- a free-standing (101) film of 5 cation layers cut from tetragonal (P42/nmc) HfO2, indexed on a 3.6 × 3.6 × 5.2 Å cell, with 3 HCl taken up on each face per 45 Å² cell: r2SCAN+rVV10 (remark: not checked against measurements; it may have no barrier to the lower form; only metastable) percent change in the distance between cation planes 1 and 2 with respect to the bulk (counting inward from each surface and averaging the two) 2.6 %, percent change in the distance between cation planes 2 and 3 with respect to the bulk (counting inward from each surface and averaging the two) 0.9 %
- amorphous Al2O3 with 7.2 OH per 100 Å² of surface, MoO2Cl2 adsorbed on a full inhibitor layer of pyrrole (bound by pyrrole + OH* → C4H4N* + H2O; 2.7 per nm²), less one molecule per cell,, 1.11 nm² cell: transition-state theory on HSE06-D3(BJ)//r2SCAN+rVV10 (remark: not checked against measurements; one patch of a glass that a learned potential made; the slab has a lower form; with estimated vibrations) activation energy for molecular desorption from the Arrhenius equation at 400 °C 1.07 eV, base-10 logarithm of the rate constant for desorption of the intact molecule in s⁻¹ at 250 °C 6.9, base-10 logarithm of the rate constant for desorption of the intact molecule in s⁻¹ at 400 °C 9.3, base-10 logarithm of the rate constant for desorption of the intact molecule in s⁻¹ at 550 °C 10.7
- vacancy-compensated Y-doped Pca2₁ HfO2, Y on 12.5% of cation sites and vacancies on 3.12% of O sites, stress-free, one quasi-random Hf28Y4O62 cell: r2SCAN+rVV10 a-axis lattice constant 5.244 Å, cell length b 5.057 Å, unit-cell dimension along the c axis 5.108 Å
- a-InGaZnO4 (cooling rate 270 K/ps), Ga atom (bonded to 4 O; 2.71 Å from the defect) at interstitial H (charge +1; as a hydroxyl; nearest metals Ga at 2.5 Å, Ga at 2.6 Å, Ga at 2.7 Å, In at 2.8 Å and Zn at 2.8 Å): LAK on r2SCAN geometries (remark: such values missed their lab check; a learned potential made the glass) ⁷¹Ga quadrupolar coupling constant C_Q 19.6 MHz
- SiO2 on strained Si0.75Ge0.25(001), lattice-matched in-plane to Si, Si dangling bond (backed by two Si and one Ge, a model of the Pb1 centre) near the interface, 1.0 Å into the Si0.75Ge0.25 from interface 1, total charge 0, reaction: Si-H + H2O → Si-OH + H2: r2SCAN+rVV10 + transition-state theory with a kT/h prefactor (remark: one path at one site in one model; the products have a lower arrangement; not checked against measurements) log10 of the ZPE-corrected reverse rate constant in s⁻¹ at 125 °C -5.3, log10 of the ZPE-corrected reverse rate constant in s⁻¹ at 400 °C 2.4
- amorphous In-Ga-Zn oxide (In:Ga:Zn = 2:3:1), O atom (bonded to 2 In, 1 Ga and 1 Zn; 2.82 Å from the defect) at interstitial H (charge +1; as a hydroxyl; nearest metals Ga at 2.4 Å, In at 2.6 Å, In at 2.9 Å, Zn at 3.0 Å and Ga at 3.1 Å): r²SCAN (remark: not checked against measurements; a learned potential made the glass; includes a lasting rearrangement of the glass; without the cell's charged background, about 0.2 eV higher per unit of positive charge; with the core hole its sign may differ) initial-state oxygen 1s core-electron binding energy minus its mean value in the film without defects 0.05 eV, ΔEB(O 1s, initial state) with respect to the same site in the defect-free cell -0.19 eV
- amorphous mixed oxide of indium, gallium and zinc in the atomic proportions 5:1:3, In atom (neighbours O at 2.13, 2.23, 2.24, 2.25, 2.26 and 2.29 Å; nearest metal Ga at 3.34 Å; 2.57 Å from the defect) at interstitial H (charge +1; as a hydroxyl; nearest metals In at 2.6 Å, Zn at 2.6 Å, In at 2.6 Å, In at 2.6 Å and In at 2.7 Å): r²SCAN (remark: not checked against measurements; a learned potential made the glass; without the cell's charged background, about 0.2 eV higher per unit of positive charge; with the core hole its sign may differ) initial-state indium 1s core-electron binding energy minus its mean value in the film without defects 0.33 eV, ΔEB(In 1s, initial state) with respect to the same site in the defect-free cell 0.40 eV
- the reaction AlH2(CH3)* → AlH(CH3)* + H* on Al/Co-terminated CoAl(110): harmonic transition-state theory on rev-vdW-DF2 (remark: this method missed its lab check on barriers) log10 k_fwd (s⁻¹) at 200 °C 13.0, log10 k_fwd (s⁻¹) at 300 °C 13.1, log10 k_fwd (s⁻¹) at 400 °C 13.1, log10 kb (s⁻¹ per site, unit coverages) at 300 °C 11.9, log10 of the probability of reaction per surface impingement from the gas at 300 °C 0.0
- wurtzite AlN alloyed with Yb at 25% of the cation sites, stress-free, one quasi-random Al36Yb12N48 cell, single domain: LDA (remark: not checked against measurements) stiffness tensor element c11 299 GPa, stiffness tensor element c12 144 GPa, stiffness tensor element c13 129 GPa, stiffness tensor element c33 249 GPa, stiffness tensor element c44 91 GPa
- zinc oxide (P63mc), oxygen vacancy at the (11-20) prismatic stacking fault, with a shift of 1/2[1-101], charge 0: HSE06 on r2SCAN geometries (remark: not checked against measurements) segregation energy at the site closest to the fault plane (negative = bound) -0.067 eV, segregation energy at the lowest-energy site near the fault (negative = bound) -0.090 eV
- sphalerite zinc telluride, substitutional Ru on the Zn site: r2SCAN+rVV10 with HSE06 band edges (remark: spin-orbit coupling matters here, and is left out; less sure for a partly filled d or f shell) ε(+/0) − Ev 0.68 eV, Ec − ε(+/0) 1.64 eV, ε(0/−) − Ev 1.15 eV, Ec − ε(0/−) 1.18 eV
- the aqueous cleavage of the Ge-Si bond of GeHF2-SiH3 (a cluster model of SiGe) by HF2⁻, 3 further explicit waters, etchant at 1 mol/L, associative path: ωB97M-V/SMD//B3LYP-D4 (remark: this method missed its lab check) ΔE_elec of the reactant complex vs. separated reactants -35.4 kJ/mol, ΔEel (separated reactants → INT1 adduct) -58.6 kJ/mol, electronic energy of the second transition state relative to the separated reactants (Ge-F forms and 2 H transfers) 1.2 kJ/mol, electronic energy of the second intermediate (adduct) relative to the isolated reactants -6.2 kJ/mol, ΔE‡_elec (separated reactants → TS3, Ge–Si bond rupture with H transfer) 83.2 kJ/mol, electronic energy of the post-reaction complex with respect to the separated reactants -74.8 kJ/mol